{"formula": "NiGe2", "sg": "Cmce", "case": "r2SCAN structure, axes c < b < a", "xc": "r²SCAN+SOC", "ballistic conductance per unit area across the (001) plane [×10¹⁵ S/m²]": 0.633, "ballistic conductance per unit area across the (100) plane [×10¹⁵ S/m²]": 0.393, "ballistic conductance per unit area across the (010) plane [×10¹⁵ S/m²]": 0.637, "ballistic conductance per unit area across the (110) plane [×10¹⁵ S/m²]": 0.616, "ballistic conductance per unit area across the (101) plane [×10¹⁵ S/m²]": 0.620, "ballistic conductance per unit area across the (011) plane [×10¹⁵ S/m²]": 0.670}
{"formula": "3C-silicon carbide", "sg": "F-43m", "case": "P_i center, defect charge +5, concentration 1e20 cm⁻³, carrier-phonon scattering not included", "xc": "PBEsol (partly with r²SCAN force constants) + T-matrix and Boltzmann transport", "remark": "the same calculation in r2SCAN missed its lab check on dopants that give free carriers; the defect's scattering is probably a little low; may not be converged in the phonon mesh", "lattice thermal conductivity κL at 200 K [W/(m·K)]": 219, "lattice thermal conductivity κL at 400 K [W/(m·K)]": 126, "lattice thermal conductivity κL at 600 K [W/(m·K)]": 92.9}
{"formula": "dissociation of adsorbed SiCl2CH3 into adsorbed SiClCH3 and Cl on Ru(0001)", "xc": "RPBE//rev-vdW-DF2", "Ea from the adsorbed reactant [eV]": 0.14}
{"formula": "calcium and silicon co-doped GaN, hexagonal BN-like polymorph with planarity enforced, 25% and 25% of cation sites respectively", "case": "relaxed lattice parameters and positions (zero stress), one Ga24Ca12Si12N48 SQS, no configurational averaging", "xc": "r²SCAN+rVV10", "volume per cation [Å³]": 24.17, "c-to-a ratio": 1.426}
{"formula": "[Mn(OH)4]²⁻ anion in water", "case": "tetrahedral, sextet", "xc": "ωB97M-V/SMD//B3LYP-D4 with 12 explicit outer waters", "avg. total IAO charge on outer H₂O [e]": -0.85}
{"formula": "CoSi2 (cobalt disilicide)", "sg": "Fm-3m", "case": "Ru impurity, chemical-potential range limited by precipitation of the pure elements or by vacancies forming spontaneously, without other compounds as competing phases", "xc": "RPBE on r²SCAN geometries", "remark": "the same calculation in r2SCAN missed its lab check; this route is in doubt", "Q (V_Co mechanism, equilibrium, Co-rich, from the most stable site) [eV]": 5.15, "equilibrium activation energy Q for diffusion via Co vacancies in the Si-rich limit, measured from its lowest-energy site [eV]": 2.76}
{"formula": "BF3 adsorbed on Cl-terminated Si(100)-(2×1) with one Cl per dimer atom", "case": "intact molecule, surface coverage 0.85 nm^-2", "xc": "r²SCAN+rVV10", "surface preparation energy (distortion to the adsorption geometry) [eV]": 0.00, "adsorbate contribution to the deformation energy [eV]": 0.00, "interaction energy between the deformed adsorbate and the deformed surface [eV]": -0.19, "nonlocal dispersion contribution to the adsorption energy [eV]": -0.11, "ΔE_ZPE on adsorption [eV]": 0.01, "highest harmonic vibrational frequency of the adsorbate [cm-1]": 1452}
{"formula": "AlAs (aluminum arsenide)", "case": "H_i center, in the lowest-energy configuration along its migration path", "xc": "r²SCAN", "remark": "not checked against measurements", "lowest principal elastic dipole moment at charge +1 and EF = Ev (positive sign: defect expands the lattice) [eV]": 3.9, "intermediate principal component of the defect elastic dipole in charge state +1, Fermi energy at the valence-band maximum, positive for a defect that expands the host [eV]": 3.9, "maximum principal elastic dipole, charge +1, EF − E_VBM = 0 (positive for expansion) [eV]": 7.2}
{"formula": "amorphous InGaZnO4", "case": "O atom (bonded to 1 In and 2 Ga; 2.67 Å from the defect) at an O vacancy (charge 0; the missing O was bonded to 1 In, 1 Ga and 1 Zn; nearest metals Zn at 1.7 Å, Ga at 1.7 Å, In at 2.5 Å, Ga at 2.6 Å and In at 2.9 Å)", "xc": "r²SCAN", "remark": "such values missed their lab check; a learned potential made the glass; includes a lasting rearrangement of the glass", "electric quadrupole coupling constant C_Q of the O-17 nucleus [MHz]": 4.21, "EFG asymmetry parameter η": 0.17}
{"formula": "amorphous indium gallium oxide with an atomic In:Ga ratio of 1:2", "case": "O atom (bonded to 2 In and 2 Ga; 2.55 Å from the defect) at an O vacancy holding one H (charge -1; as H on metal; the missing O was bonded to 2 In and 1 Ga; nearest metals Ga at 1.5 Å, In at 2.0 Å, In at 2.4 Å, Ga at 3.0 Å and Ga at 3.4 Å)", "xc": "HSE06 on r²SCAN geometries", "remark": "such values missed their lab check; a learned potential made the glass; metals trap two of the electrons, and in HSE06 such forms are almost never as stable as charge +1", "electric quadrupole coupling constant C_Q of the O-17 nucleus [MHz]": -2.38}
{"formula": "amorphous indium zinc oxide with an atomic In:Zn ratio of 1:3", "case": "O atom (bonded to 1 In and 3 Zn; 2.54 Å from the defect) at interstitial H (charge -1; as a hydroxyl; nearest metals Zn at 2.2 Å, Zn at 2.3 Å, Zn at 2.4 Å, Zn at 2.6 Å and In at 2.8 Å)", "xc": "HSE06 on r²SCAN geometries", "remark": "such values missed their lab check; a learned potential made the glass; it may ionize in a larger cell; metals trap two of the electrons, and in HSE06 such forms are almost never as stable as charge +1", "electric quadrupole coupling constant C_Q of the O-17 nucleus [MHz]": 2.82}
{"formula": "non-crystalline SiBCN with 8 atom % H (represented by Si28B24N54C8H10)", "case": "one CO molecule, at rest in the lowest-energy site of one cell, centered 2.75 Å from the nearest atom of the pristine glass, shortest contact C–Si 2.05 Å", "xc": "r²SCAN+rVV10", "remark": "the glass is a bond-switching model; bonds of the glass change; for the intact gas, which may also react with the glass; counted from a lower form of the glass", "ω_harm of the guest (highest mode, fixed host) [cm-1]": 2160, "2nd highest harmonic eigenfrequency of the guest with the glass immobilised [cm-1]": 400, "ω_harm of the guest (3rd highest mode, fixed host) [cm-1]": 290, "guest harm. vib. freq. (4th highest, glass fixed) [cm-1]": 240, "guest harm. vib. freq. (5th highest, glass fixed) [cm-1]": 150, "guest harm. vib. freq. (6th highest, glass fixed) [cm-1]": 60}
{"formula": "atomic chlorine adsorbed as a layer on Si-terminated tetragonal WSi2(112)", "case": "A = 1.24 nm²", "xc": "r²SCAN+rVV10//rev-vdW-DF2", "remark": "not checked against measurements; the surface itself rearranges; may be far too high, as forms that rebuild the surface were set aside", "average formation energy per adsorbate at a coverage of 12.9 nm⁻², relative to gas-phase Cl2 [eV]": -1.63, "average formation energy per adsorbate at a coverage of 14.5 nm⁻², relative to gas-phase Cl2 [eV]": -0.93}
{"formula": "clean (110) surface of tungsten", "case": "reaction BuSH → C4H9* + S* + H* (in which further bonds part too; BuSH = butanethiol), lateral cell area 1.13 nm², under 10 Pa of gas", "xc": "transition-state theory on optB88-vdW//r²SCAN+rVV10", "remark": "r2SCAN+rVV10 missed its lab check on sticking probabilities; a lower path may exist; other bonds change too; with estimated vibrations", "common logarithm of the net per-site reaction rate in s⁻¹ at 150 °C, competition from other reactions ignored": 2.3, "common logarithm of the net per-site reaction rate in s⁻¹ at 250 °C, competition from other reactions ignored": 4.1, "common logarithm of the net per-site reaction rate in s⁻¹ at 350 °C, competition from other reactions ignored": 4.3, "common logarithm of the net per-site reaction rate in s⁻¹ at 450 °C, competition from other reactions ignored": 4.2}
{"formula": "rhombohedral BaTiO3", "sg": "R3m", "case": "C on Ti's site", "xc": "HSE06", "lowest stable charge state [e]": 0.00}
{"formula": "reaction Ir(cyclo[CCH2CH2CHCHCH2CH2CH])* → Ir* + cyclo[CCH2CH2CHCHCH2CH2CH]* on Ir(111) precovered with 3.9 C per nm²", "case": "A = 1.03 nm²", "xc": "r²SCAN+rVV10//rev-vdW-DF2", "remark": "the same calculation in rev-vdW-DF2 missed its lab check on clean surfaces' barriers; the layer rearranges into a higher form than its reference, and a lower one may exist; the search may have missed a lower arrangement of the layer; a lower path may have been missed; DFT didn't follow the whole path", "Ea from the adsorbed reactant [eV]": 2.36, "reverse activation energy relative to the separately adsorbed products [eV]": 0.77}